Computed values

HSE06 gives GdKSe2 (space group R-3m) a magnetic moment per atom of 1.75 μB/atom. MACE-MPA-0 (machine-learned potential) gives BaTlO3 (space group #221) a volume of 16.7 Å3/atom. r2SCAN gives In2O3 (space group #12) (biaxially strained by +3% in the (001) plane) (remark: doubtful) a directionally averaged hole effective mass (harmonic mean) of 3.069 m_0. HSE06 predicts that Al4NAsSb2 (space group P3m1) (on the lattice of Ga4NAsSb2) has a density of states within about 0.2 eV of the Fermi energy of 0.103 states/eV per atom. HSE06 gives Pt2In3 (space group #164) a volume of 20.1 Å3/atom. PBEsol gives CsLiZnTe2 (space group I-4m2) a density of 5.066 g cm⁻³, an average nearest-neighbor distance of 2.947 Å, a unit-cell parameter a of 4.429 Å, a lattice parameter c of 15.39 Å and an average Cs-site bond length (8 nearest neighbors) of 3.870 Å. HSEsol predicts that Hf3Si5C8 (space group #156) has a computed energy gap of 1.82 eV. r2SCAN+D3(BJ) predicts that C17H15NS4 (space group #1) has a computed energy gap of 1.02 eV.